First-principles data

| Formula | Case | Method | Remark | Si 2p3/2 BE (vs. E_vac of the adsorbate-free surface, one-point calibration to experiment) [eV] | Si 2p3/2 BE shift from the substrate signal [eV] |
|---|---|---|---|---|---|
| (2×1)-reconstructed Si(100) surface with each dimer atom capped by one H | surface Si atom (bonded to 2 Si, and to O and Mo of the adsorbate; 0.1 Å above the adsorbate-free surface's top heavy atom) beside reacted MoO2Cl2 (split into Cl2HMoO (with H from the slab, on Si) and O (on Si)), surface concentration Γ = 0.85 nm⁻² | PBEsol ΔSCF on r2SCAN+rVV10 geometries | its lab check passed, but had no case like this; other products may be lower | 104.98 | 0.99 |
| SiO₂(101) (α-cristobalite, single SiOH: 4.9 nm⁻²) | Si atom (bonded to 2 F, and to O of the surface) of intact adsorbed SiF2, surface concentration Γ = 0.61 nm⁻² | HSE06 ΔSCF on r2SCAN+rVV10 geometries | its lab check passed, but had no case like this; at best metastable, as a reacted form is lower | 108.61 | -0.08 |